Calculated properties

Formula, Space group, Functional, Specific surface energy [J m-2]
ordered Ta0.5Nb0.5O2(211) slab, "I4_1md, no. 109", r²SCAN, 1.32